Relaxed structures from a DFT study of an O vacancy near the interface of amorphous SiO2 on β-Ga2O3(-201)

They can include metastable forms and reference structures, such as a clean host or a free molecule. Learned potentials proposed many of the starting structures, and made any amorphous part.

A reaction's end (Ga60H2O156Si33), relaxed in r2SCAN:
251
Lattice="10.5862 0 0 0.3246 10.5813 0 0 0 27.0751" pbc="T T T"
Ga 4.132 6.895 0.292
Ga 8.024 0.61 0.413
Ga 10.288 2.908 0.671
Ga 1.785 4.789 0.686
O 3.544 5.202 0.78
O 9.813 1.121 0.86
O 5.856 7.196 0.915
O 8.081 9.404 0.907
O 1.468 3.036 1.083
O 8.982 6.549 1.083
O 2.113 0.336 1.213
O 10.79 8.895 1.282
O 6.965 1.659 1.437
O 3.071 8.012 1.42
Ga 6.405 8.86 1.356
O 4.147 2.399 1.481
O 6.32 4.489 1.469
O 5.16 10.131 1.536
O 9.093 3.872 1.602
O 0.862 5.987 1.708
Ga 4.579 4.114 2.21
Ga 0.177 0.084 2.299
Ga 7.463 3.255 2.34
Ga 6.609 6.119 2.338
Ga 9.062 8.463 2.289
Ga 5.339 1.231 2.364
Ga 2.501 2.111 2.397
Ga 3.554 9.623 2.443
Ga 1.51 7.555 2.453
Ga 9.716 5.471 2.566
O 7.229 8.008 2.997
O 0.816 1.545 3.308
O 1.729 9.329 3.347
O 9.549 10.061 3.279
O 2.993 3.709 3.376
O 5.092 5.694 3.383
O 10.062 7.289 3.438
O 3.51 0.763 3.471
O 5.801 2.886 3.476
O 7.968 5.312 3.469
O 6.391 0.102 3.652
O 8.557 2.28 3.677
O 4.568 8.55 3.698
O 0.156 4.383 3.751
O 2.341 6.548 3.815
Ga 8.057 0.607 4.195
Ga 10.254 2.686 4.222
Ga 1.868 4.827 4.254
Ga 4.07 6.883 4.284
Ga 6.226 9.048 4.29
Ga 1.55 9.422 5.247
Ga 3.424 0.936 5.321
Ga 5.604 3.078 5.287
Ga 7.781 5.223 5.315
Ga 9.943 7.321 5.309
O 5.107 1.403 5.892
O 7.293 3.549 5.886
O 9.472 5.646 5.907
O 1.037 7.77 5.873
O 3.228 9.837 5.86
O 0.056 0.039 6.021
O 6.583 6.416 6.032
O 8.725 8.511 6.004
O 7.897 0.714 6.071
O 2.262 2.143 6.087
O 10.104 2.808 6.091
O 4.441 4.254 6.088
O 1.689 4.912 6.115
O 3.859 7.028 6.124
O 6.025 9.165 6.108
Ga 6.101 0.357 7.149
Ga 0.706 1.556 7.102
Ga 8.306 2.455 7.095
Ga 2.902 3.663 7.135
Ga 10.514 4.54 7.124
Ga 5.058 5.785 7.12
Ga 2.089 6.662 7.101
Ga 7.202 7.92 7.126
Ga 4.239 8.797 7.138
Ga 9.393 10.037 7.057
O 9.502 1.21 8.103
O 3.28 5.405 8.132
O 0.541 6.076 8.142
O 5.451 7.541 8.112
O 2.688 8.196 8.125
O 7.618 9.672 8.104
O 4.86 10.35 8.137
O 6.783 1.872 8.197
O 1.109 3.305 8.171
O 8.958 3.942 8.187
O 1.707 0.48 8.333
O 6.101 4.71 8.334
O 8.249 6.806 8.306
O 10.412 8.945 8.263
O 3.925 2.604 8.391
Ga 9.94 7.271 8.846
Ga 7.778 5.138 8.929
Ga 1.514 9.385 8.875
Ga 3.381 0.937 8.995
Ga 5.6 3.057 8.995
Ga 9.333 1.33 9.947
Ga 0.944 3.41 10.049
Ga 3.117 5.514 9.987
Ga 5.26 7.661 9.975
Ga 7.411 9.816 9.975
O 6.982 8.083 10.428
O 9.139 10.236 10.427
O 4.811 5.956 10.482
O 0.402 1.756 10.594
O 2.623 3.866 10.625
O 9.804 7.293 10.699
O 4.173 8.915 10.688
O 1.304 9.416 10.709
O 5.961 0.366 10.842
O 3.138 1.134 10.806
O 7.646 5.183 10.802
O 2.01 6.765 10.754
O 5.596 3.229 10.853
O 10.341 4.561 10.934
O 8.299 2.278 11.277
Ga 7.964 7.022 11.629
Ga 10.206 9.156 11.625
Ga 0.489 6.163 11.69
Ga 2.683 8.357 11.748
Ga 5.711 4.913 11.825
Ga 1.475 0.681 11.917
Ga 6.404 1.838 12.022
Ga 3.53 2.789 12.031
Ga 8.758 4.12 12.001
Ga 4.653 10.44 11.973
O 8.637 8.628 12.493
O 6.352 6.457 12.648
O 10.367 0.152 12.662
O 2.926 9.985 12.705
O 4.737 1.572 12.816
O 0.675 7.836 12.831
Ga 9.104 1.39 12.935
O 1.914 2.287 12.94
O 4.179 4.409 12.863
O 1.409 5.134 13.007
O 8.937 5.916 12.967
O 3.641 7.263 12.989
O 6.948 3.629 13.216
O 5.688 9.36 13.201
O 7.465 0.727 13.366
O 9.667 3.083 13.36
Ga 3.072 5.68 13.618
Ga 7.467 9.493 13.57
Ga 0.826 3.52 13.737
Ga 5.364 7.622 13.732
Si 8.373 6.534 14.445
Si 0.523 7.851 14.464
O 7.352 7.819 14.555
Si 6.947 3.813 14.876
O 0.801 9.358 14.94
O 1.65 6.831 15.038
O 9.751 7.177 15.054
O 7.74 5.219 15.187
O 0.694 4.168 15.444
O 4.747 7.233 15.4
O 5.446 3.901 15.535
O 7.636 2.522 15.605
O 9.154 0.311 15.709
O 3.101 5.108 15.659
Si 1.464 5.471 15.945
Si 0.405 10.377 16.125
O 1.045 1.085 16.359
O 3.143 2.731 16.448
Si 4.109 4.022 16.423
Si 8.079 1.262 16.519
Si 4.745 8.017 16.77
O 3.763 9.334 16.88
O 6.806 0.399 17.059
O 6.259 8.521 17.131
Si 2.008 1.988 17.347
O 0.887 5.966 17.338
O 0.445 9.412 17.421
O 8.973 1.701 17.791
O 4.395 4.513 17.947
O 4.173 7.094 17.994
Si 6.611 9.787 18.059
O 8.183 4.154 18.171
O 2.9 1.019 18.265
Si 3.671 10.074 18.332
O 1.211 2.973 18.351
O 9.011 6.545 18.597
Si 10.612 6.205 18.692
Si 4.803 5.852 18.799
O 6.403 6.053 18.753
Si 0.898 9.042 18.92
O 5.219 10.095 18.885
Si 8.675 2.806 18.953
Si 7.867 5.478 19.045
O 7.788 9.418 19.121
O 2.452 9.385 19.188
O 0.688 7.521 19.347
O 7.233 2.287 19.61
O 0.162 4.923 19.592
Si 0.345 3.277 19.762
O 10.368 9.92 19.776
H 0.059 0.695 20.019
O 0.643 1.447 20.303
O 4.278 5.861 20.333
Si 8.826 9.695 20.316
O 7.894 5.02 20.611
O 8.056 0.426 21.132
Si 6.979 1.633 21.067
O 5.472 1.064 21.284
H 0.74 1.383 21.266
O 1.056 3.528 21.257
O 8.998 8.511 21.399
O 3.317 10.331 21.664
O 3.299 2.373 21.88
Si 4.414 5.62 21.947
Si 7.327 4.411 22.008
Si 4.053 0.974 22.07
O 7.418 2.787 22.116
O 5.753 4.737 22.173
Si 2.225 3.498 22.343
O 3.069 4.869 22.451
O 0.869 8.869 22.472
Si 9.824 8.685 22.796
Si 2.148 9.862 22.751
O 4.574 6.946 22.87
O 1.134 0.706 23.134
O 8.271 5.022 23.157
O 9.297 10.049 23.513
O 4.366 0.766 23.654
O 9.408 7.386 23.661
O 1.541 3.14 23.803
O 3.003 9.339 24.005
Si 8.294 6.291 24.155
O 6.785 6.808 24.26
Si 5.267 7.346 24.311
Si 0.951 1.745 24.374
O 5.537 8.958 24.38
Si 4.381 10.044 24.558
O 9.961 1.636 24.743
Si 9.039 0.274 24.915
O 8.698 5.811 25.63
O 4.348 6.92 25.558
O 7.721 0.736 25.69
O 1.703 1.325 25.751
O 10.02 9.735 25.905
O 4.14 10.466 26.105
O 0.228 7.23 26.323
O 1.88 9.3 26.373
Si 2.31 0.12 26.665
O 10.711 4.645 26.725
Si 0.414 8.774 26.709
Si 9.781 6.044 26.785

A reaction's end (Ga60H2O156Si33), relaxed in r2SCAN:
251
Lattice="10.5862 0 0 0.3246 10.5813 0 0 0 27.0751" pbc="T T T"
Ga 4.105 6.884 0.287
Ga 7.999 0.624 0.383
Ga 10.275 2.913 0.647
Ga 1.77 4.792 0.684
O 9.796 1.126 0.83
O 3.525 5.201 0.808
O 5.831 7.205 0.895
O 8.054 9.424 0.902
O 1.446 3.048 1.098
O 8.96 6.547 1.059
O 2.059 0.356 1.221
Ga 6.381 8.868 1.333
O 10.748 8.904 1.267
O 6.951 1.669 1.424
O 3.039 8.034 1.379
O 4.128 2.405 1.477
O 6.307 4.498 1.454
O 5.143 10.143 1.532
O 9.083 3.879 1.582
O 0.841 6.004 1.684
Ga 4.569 4.119 2.207
Ga 0.164 0.101 2.281
Ga 7.453 3.265 2.321
Ga 6.599 6.128 2.319
Ga 9.04 8.485 2.285
Ga 5.327 1.241 2.352
Ga 2.485 2.122 2.405
Ga 1.49 7.568 2.431
Ga 3.536 9.632 2.425
Ga 9.703 5.482 2.545
O 7.213 8.015 2.978
O 0.801 1.552 3.308
O 1.718 9.335 3.329
O 9.539 10.077 3.269
O 2.989 3.712 3.385
O 5.088 5.703 3.373
O 10.051 7.303 3.42
O 3.497 0.769 3.462
O 5.794 2.897 3.463
O 7.961 5.322 3.451
O 6.38 0.114 3.642
O 8.546 2.296 3.663
O 0.147 4.399 3.734
O 4.554 8.557 3.676
O 2.334 6.556 3.787
Ga 8.047 0.623 4.18
Ga 10.242 2.702 4.207
Ga 1.859 4.84 4.241
Ga 4.061 6.889 4.266
Ga 6.211 9.059 4.268
Ga 1.559 9.432 5.23
Ga 3.432 0.946 5.311
Ga 5.611 3.09 5.274
Ga 7.789 5.234 5.298
Ga 9.953 7.33 5.291
O 3.236 9.846 5.846
O 5.116 1.414 5.879
O 7.301 3.561 5.872
O 9.48 5.657 5.892
O 1.047 7.779 5.856
O 0.07 0.051 6.008
O 6.597 6.428 6.018
O 8.741 8.524 5.989
O 7.907 0.726 6.057
O 2.275 2.156 6.076
O 10.112 2.822 6.077
O 4.453 4.268 6.077
O 1.698 4.926 6.102
O 3.868 7.039 6.108
O 6.035 9.174 6.089
Ga 9.409 10.049 7.037
Ga 6.117 0.37 7.133
Ga 0.72 1.57 7.084
Ga 8.32 2.468 7.08
Ga 2.915 3.677 7.121
Ga 10.527 4.553 7.111
Ga 5.072 5.799 7.104
Ga 2.103 6.675 7.087
Ga 7.219 7.931 7.105
Ga 4.254 8.808 7.122
O 9.521 1.224 8.086
O 3.297 5.42 8.12
O 0.557 6.089 8.127
O 5.469 7.553 8.096
O 2.704 8.208 8.11
O 7.638 9.684 8.085
O 4.877 10.361 8.118
O 6.798 1.884 8.18
O 1.126 3.32 8.157
O 8.973 3.955 8.171
O 10.432 8.961 8.246
O 1.725 0.498 8.32
O 6.12 4.727 8.319
O 8.271 6.824 8.291
O 3.944 2.618 8.375
Ga 9.963 7.288 8.83
Ga 7.798 5.155 8.909
Ga 1.534 9.402 8.856
Ga 3.402 0.951 8.977
Ga 5.618 3.074 8.975
Ga 9.371 1.34 9.927
Ga 0.98 3.424 10.035
Ga 3.148 5.529 9.976
Ga 5.293 7.672 9.959
Ga 7.454 9.822 9.956
O 7.017 8.093 10.41
O 9.179 10.247 10.413
O 4.845 5.968 10.47
O 0.436 1.77 10.585
O 2.661 3.877 10.61
O 2.04 6.778 10.742
O 9.848 7.318 10.684
O 4.211 8.929 10.672
O 1.343 9.437 10.692
O 6.003 0.367 10.826
O 3.18 1.145 10.79
O 5.63 3.24 10.835
O 7.684 5.202 10.782
O 10.375 4.576 10.912
O 8.335 2.282 11.258
Ga 8.006 7.039 11.609
Ga 10.251 9.172 11.615
Ga 0.513 6.18 11.683
Ga 2.719 8.37 11.729
Ga 5.756 4.926 11.811
Ga 1.52 0.691 11.898
Ga 6.453 1.84 11.984
Ga 3.58 2.8 12.012
Ga 8.794 4.134 11.978
Ga 4.697 10.447 11.959
O 8.68 8.643 12.473
O 6.407 6.467 12.634
O 10.417 0.159 12.66
O 2.972 9.997 12.691
O 4.793 1.584 12.795
O 0.752 7.872 12.83
Ga 9.154 1.401 12.916
O 1.966 2.292 12.92
O 4.221 4.422 12.853
O 9.024 5.955 12.932
O 1.45 5.14 12.977
O 3.693 7.276 12.955
O 7.028 3.686 13.162
O 5.731 9.364 13.193
O 9.713 3.096 13.333
O 7.519 0.73 13.354
Ga 3.108 5.701 13.588
Ga 7.509 9.498 13.558
Ga 0.874 3.526 13.704
Ga 5.411 7.623 13.711
Si 8.481 6.57 14.42
O 7.424 7.824 14.544
Si 0.635 7.878 14.467
Si 7.059 3.864 14.822
O 1.742 6.799 15.004
O 9.845 7.228 15.036
O 0.929 9.371 14.987
O 7.912 5.225 15.156
O 0.767 4.149 15.419
O 4.776 7.201 15.365
O 7.666 2.511 15.509
O 5.585 4.056 15.484
O 9.322 0.418 15.73
O 3.161 5.06 15.714
Si 1.539 5.443 15.937
Si 0.555 10.436 16.149
O 1.225 1.146 16.328
O 3.529 2.598 16.322
Si 8.085 1.243 16.423
Si 4.272 4.035 16.404
Si 4.773 7.969 16.745
O 6.846 0.26 16.839
O 3.831 9.314 16.852
O 6.303 8.41 17.121
Si 2.321 1.989 17.223
O 0.889 6.001 17.276
O 0.546 9.511 17.467
O 8.696 1.772 17.814
O 4.555 4.513 17.94
O 4.142 7.058 17.954
Si 6.7 9.723 17.964
O 1.81 3.271 18.107
O 7.745 4.176 18.179
O 2.996 0.982 18.268
Si 3.759 10.025 18.324
O 8.993 6.452 18.543
Si 10.6 6.18 18.62
Si 4.78 5.872 18.837
O 5.328 10.05 18.826
Si 8.033 2.756 18.895
O 6.351 6.234 18.975
Si 0.965 9.065 18.965
O 7.942 9.444 18.98
Si 7.78 5.521 19.089
O 2.554 9.317 19.188
O 0.663 7.5 19.293
O 10.687 4.753 19.369
O 0.342 1.917 19.52
O 6.639 2.141 19.503
Si 0.982 3.397 19.513
O 10.501 9.928 19.871
H 8.93 2.91 20.015
Si 8.921 9.749 20.236
H 10.529 1.516 20.293
O 4.14 5.832 20.338
O 7.956 5.053 20.634
O 8.085 0.527 20.942
Si 6.817 1.534 21.012
O 1.618 3.654 20.961
O 5.476 0.738 21.423
O 8.943 8.573 21.353
O 3.264 10.219 21.727
O 3.462 2.267 21.974
O 7.274 2.754 21.982
Si 7.324 4.381 21.973
Si 4.415 5.643 21.951
O 5.786 4.818 22.095
Si 4.044 0.79 22.167
Si 2.414 3.432 22.332
O 0.807 8.773 22.528
O 3.209 4.798 22.624
Si 9.742 8.675 22.77
Si 2.101 9.74 22.818
O 4.555 6.98 22.856
O 1.124 0.568 23.243
O 8.254 4.911 23.176
O 9.227 10.053 23.479
O 1.464 3.067 23.621
O 9.282 7.362 23.596
O 4.314 0.632 23.754
O 2.989 9.176 24.042
Si 8.244 6.218 24.137
Si 0.926 1.712 24.347
O 6.718 6.674 24.262
Si 5.225 7.268 24.338
O 5.524 8.864 24.531
Si 4.326 9.915 24.647
O 9.938 1.619 24.732
Si 8.98 0.277 24.885
O 8.692 5.785 25.611
O 4.28 6.802 25.55
O 7.677 0.779 25.665
O 1.704 1.416 25.755
O 9.888 9.703 25.885
O 4.06 10.405 26.165
O 10.783 7.242 26.299
O 1.755 9.393 26.333
Si 2.237 0.169 26.669
O 10.71 4.648 26.707
Si 0.329 8.791 26.689
Si 9.768 6.042 26.766

A reaction's end (Ga60H2O156Si33), relaxed in r2SCAN:
251
Lattice="10.5862 0 0 0.3246 10.5813 0 0 0 27.0751" pbc="T T T"
Ga 4.109 6.855 0.309
Ga 8.009 0.59 0.403
Ga 10.277 2.879 0.647
Ga 1.771 4.763 0.684
O 3.527 5.173 0.824
O 9.803 1.093 0.853
O 5.837 7.178 0.909
O 8.062 9.392 0.918
O 1.448 3.019 1.094
O 8.981 6.53 1.056
O 2.108 0.331 1.198
Ga 6.387 8.84 1.348
O 10.793 8.865 1.283
O 6.956 1.645 1.427
O 3.043 8.005 1.392
O 4.138 2.384 1.479
O 6.311 4.476 1.465
O 5.15 10.118 1.527
O 9.087 3.851 1.584
O 0.851 5.967 1.7
Ga 4.57 4.095 2.216
Ga 0.171 0.071 2.292
Ga 7.457 3.241 2.327
Ga 6.598 6.104 2.336
Ga 9.049 8.453 2.288
Ga 5.331 1.216 2.357
Ga 2.492 2.095 2.395
Ga 1.491 7.543 2.442
Ga 3.54 9.614 2.422
Ga 9.71 5.453 2.545
O 7.217 7.989 2.992
O 0.81 1.526 3.309
O 1.725 9.321 3.338
O 9.544 10.046 3.275
O 2.988 3.684 3.389
O 5.088 5.679 3.388
O 10.055 7.277 3.426
O 3.505 0.749 3.464
O 5.797 2.874 3.47
O 7.967 5.3 3.456
O 6.384 0.09 3.645
O 8.551 2.269 3.667
O 0.147 4.373 3.743
O 4.556 8.537 3.678
O 2.333 6.536 3.801
Ga 8.05 0.597 4.186
Ga 10.248 2.675 4.213
Ga 1.859 4.816 4.245
Ga 4.06 6.873 4.275
Ga 6.212 9.037 4.277
Ga 1.552 9.424 5.236
Ga 3.423 0.938 5.312
Ga 5.605 3.08 5.279
Ga 7.784 5.223 5.303
Ga 9.945 7.32 5.297
O 5.106 1.405 5.884
O 7.295 3.551 5.877
O 9.473 5.648 5.901
O 1.039 7.771 5.862
O 3.229 9.839 5.853
O 0.06 0.041 6.014
O 6.589 6.418 6.023
O 8.731 8.513 5.995
O 7.899 0.715 6.062
O 2.266 2.145 6.083
O 10.105 2.81 6.083
O 4.445 4.257 6.084
O 1.69 4.914 6.108
O 3.86 7.03 6.115
O 6.024 9.164 6.096
Ga 9.398 10.04 7.046
Ga 6.105 0.361 7.137
Ga 0.709 1.56 7.094
Ga 8.311 2.459 7.085
Ga 2.905 3.668 7.128
Ga 10.518 4.543 7.116
Ga 5.062 5.79 7.11
Ga 2.092 6.666 7.091
Ga 7.208 7.923 7.113
Ga 4.242 8.801 7.128
O 9.509 1.218 8.095
O 3.285 5.413 8.127
O 0.547 6.081 8.136
O 5.456 7.547 8.102
O 2.692 8.2 8.119
O 7.624 9.678 8.09
O 4.865 10.354 8.129
O 6.788 1.877 8.186
O 1.114 3.314 8.166
O 8.963 3.947 8.182
O 1.713 0.487 8.328
O 6.107 4.72 8.327
O 8.256 6.815 8.299
O 10.418 8.953 8.255
O 3.931 2.612 8.386
Ga 9.947 7.279 8.836
Ga 7.785 5.147 8.92
Ga 1.521 9.392 8.867
Ga 3.388 0.944 8.986
Ga 5.606 3.065 8.983
Ga 9.346 1.351 9.938
Ga 0.956 3.43 10.043
Ga 3.129 5.532 9.98
Ga 5.27 7.679 9.964
Ga 7.425 9.833 9.959
O 6.993 8.102 10.415
O 9.15 10.257 10.414
O 4.822 5.976 10.478
O 0.415 1.776 10.589
O 2.635 3.885 10.622
O 9.82 7.313 10.69
O 4.183 8.929 10.684
O 1.317 9.431 10.701
O 5.972 0.384 10.822
O 3.148 1.152 10.798
O 5.613 3.248 10.841
O 7.661 5.204 10.794
O 2.026 6.78 10.759
O 10.358 4.581 10.935
O 8.316 2.3 11.272
Ga 7.98 7.046 11.613
Ga 10.221 9.18 11.612
Ga 0.498 6.185 11.692
Ga 2.693 8.376 11.746
Ga 5.734 4.933 11.815
Ga 1.488 0.706 11.913
Ga 6.42 1.853 11.995
Ga 3.544 2.811 12.023
Ga 8.772 4.144 11.997
Ga 4.663 10.463 11.959
O 8.651 8.656 12.474
O 6.371 6.483 12.637
O 10.381 0.173 12.655
O 2.938 10.008 12.699
O 4.756 1.596 12.8
O 0.693 7.861 12.831
Ga 9.123 1.415 12.936
O 1.928 2.315 12.936
O 4.197 4.43 12.854
O 1.42 5.164 13.018
O 8.963 5.952 12.956
O 3.651 7.291 13.003
O 6.975 3.683 13.194
O 5.703 9.387 13.182
O 7.476 0.76 13.351
O 9.685 3.109 13.361
Ga 7.482 9.526 13.55
Ga 3.09 5.697 13.609
Ga 0.843 3.547 13.745
Ga 5.383 7.651 13.713
Si 8.397 6.58 14.429
Si 0.542 7.883 14.464
O 7.379 7.863 14.537
Si 6.978 3.871 14.852
O 0.829 9.382 14.947
O 1.658 6.873 15.066
O 9.768 7.216 15.053
O 7.772 5.268 15.179
O 4.832 7.265 15.399
O 5.481 3.969 15.512
O 0.724 4.205 15.455
O 9.196 0.382 15.635
O 7.668 2.583 15.578
O 3.124 5.164 15.657
Si 1.482 5.513 15.964
Si 0.436 10.444 16.09
O 1.102 1.146 16.235
O 3.203 2.774 16.386
Si 4.146 4.08 16.397
Si 8.122 1.313 16.465
Si 4.843 8.068 16.756
O 3.864 9.389 16.831
O 6.854 0.447 17.001
Si 2.05 2.022 17.246
O 6.358 8.553 17.159
O 0.904 5.971 17.379
O 0.462 9.575 17.446
O 9.034 1.73 17.733
O 4.415 4.558 17.928
O 4.246 7.152 17.969
Si 6.7 9.856 18.047
O 2.913 1.067 18.201
O 1.206 2.994 18.232
O 8.247 4.149 18.201
Si 3.74 10.133 18.279
Si 10.677 6.298 18.748
O 9.058 6.519 18.694
Si 4.826 5.898 18.783
O 6.437 6.038 18.782
O 5.287 10.18 18.829
Si 8.75 2.778 18.935
Si 0.943 9.216 18.947
Si 7.894 5.456 19.089
O 2.534 9.439 19.139
O 7.907 9.583 19.109
O 0.692 7.67 19.315
O 7.338 2.238 19.62
Si 0.419 3.41 19.624
O 0.35 5.039 19.713
O 10.504 10.12 19.854
O 4.238 5.948 20.287
Si 8.963 9.813 20.319
O 7.899 4.951 20.639
O 1.336 3.04 20.901
Si 6.942 1.576 21.05
O 8.108 0.465 21.227
O 5.491 0.871 21.192
O 9.075 8.559 21.336
O 3.312 10.249 21.677
Si 4.304 5.617 21.888
O 3.497 2.285 21.979
Si 7.22 4.376 22
Si 4.118 0.819 22.071
O 7.121 2.758 22.13
O 5.68 4.806 22.107
H 9.394 1.676 22.185
Si 2.272 3.307 22.196
O 2.958 4.778 22.231
O 9.785 2.55 22.305
O 0.888 8.749 22.518
Si 9.831 8.637 22.777
Si 2.161 9.758 22.781
O 4.423 6.877 22.908
H 9.259 2.954 23.001
O 1.157 0.557 23.239
O 8.201 4.896 23.179
O 9.338 10.003 23.528
O 4.503 0.57 23.628
O 9.295 7.328 23.572
O 1.54 3.06 23.652
O 3.058 9.206 24
Si 8.229 6.215 24.13
O 6.689 6.632 24.228
Si 0.964 1.704 24.341
Si 5.185 7.21 24.337
O 5.543 8.796 24.508
Si 4.411 9.92 24.582
O 10 1.56 24.843
Si 9.043 0.214 24.942
O 8.7 5.802 25.604
O 4.271 6.762 25.576
O 7.713 0.718 25.675
O 1.771 1.401 25.738
O 9.916 9.64 25.947
O 4.128 10.424 26.097
O 0.256 7.2 26.312
O 1.815 9.368 26.321
Si 2.304 0.152 26.64
O 10.706 4.621 26.705
Si 0.402 8.749 26.71
Si 9.785 6.027 26.762
